At the r²SCAN level, MAX-phase Ti<sub>2</sub>GaN (20-21) shows a specific surface energy of 1.90 J/m2.